At the DFT-PBEsol level, tetragonal Ba2YFe3O8 (P4/mmm, No. 123) (-0.75% biaxial strain parallel to (100)) (remark: doubtful) shows a strain energy E_s of 1.178 meV/atom and an average of the two in-plane principal stresses (tension taken as positive) of -1.911 GPa. At the PBEsol+DMFT level, Nb6Co7 mu phase (under an applied pressure of 15 GPa) shows a maximum dynamically screened moment of a d shell in the paramagnetic state of 0.415 μ_B, a maximum equal-time d-shell moment of 1.745 μ_B and a quasiparticle mass enhancement of 1.322. According to TM, orthorhombic Pb3SiSe (Imma, No. 74) (in the Ba3SiSe lattice) has a DOS near E_F (about ±0.2 eV) of 0.629 states/eV per atom. According to MACE-MPA-0 (machine-learned potential), rhombohedral BaZnGe2O6 (R-3, No. 148) has a bulk elastic modulus of 100 GPa. According to r2SCAN-L, tetragonal ordered Nb0.375Ta0.625 (P4/mmm, No. 123) (remark: doubtful) has a R(589 nm) of 43.62 % and an extinction coefficient κ (λ = 589 nm) of 2.339. According to rVV10, orthorhombic VO2 (Fmm2, No. 42) has a net magnetic moment μ of 0.2 μB per atom. At the DFT-PBEsol level, hexagonal Ni6Ge2Si (P-62m, No. 189) (remark: without LO-TO splitting) shows a highest optical phonon frequency at Γ of 398 1/cm. At the DFT-r2SCAN level, gillespite-type SrCrSi4O10 shows a formation enthalpy of -3.0 eV/atom. According to DFT-HSE06, zincblende WC has a DOS near E_F (about ±0.2 eV) of 0.375 states/eV per atom and an average Fermi velocity of 5.710 10⁵ m/s. At the DFT-PBEsol level, orthorhombic CaLa3Te4 (Cmmm, No. 65) (in the SrLa3Te4 lattice) shows a DOS near E_F (about ±0.2 eV) of 0.593 states/eV per atom. At the BLYP level, monoclinic Pt2IrNiSi4 (Pm, No. 6) shows a DOS near E_F (about ±0.2 eV) of 0.277 states/eV per atom. At the DFT-r2SCAN level, CaNb2O6 (C2/m) shows a θ_D^el of 482.1 K.